1. dry ice (carbon dioxide), (210) surface: r²SCAN+rVV10 surface energy 0.15 J/m2
2. ZrRu₂O₆ (space group C2/m): the learned potential PET-MAD, at its own relaxed structure and not DFT's volume in a learned potential, at its own relaxed structure 11.80 Å³ per atom, formation energy in a learned potential, at its own relaxed structures -1.770 eV per atom, energy above rivals in a learned potential, at its own relaxed structures 270 meV per atom